Task: estimate the hybrid DFT (HSE06) result for a substitutional lead impurity at the germanium site in Sc₂GeTe₄ [C2/m, No. 12] (1 out of 5) (remark: doubtful: it includes the strain energy of another functional's geometry).
Answer: ΔE_sub -0.74 eV

Q: What does DFT (r2SCAN) give for a substitutional bismuth impurity at the tin site (next to 3 Ge and 1 Si) in ordered Si₀.₅Ge₀.₂₅Sn₀.₂₅ [P3m1, No. 156] (1 out of 12) (remark: doubtful)?
A: The ΔE_sub is 1.01 eV.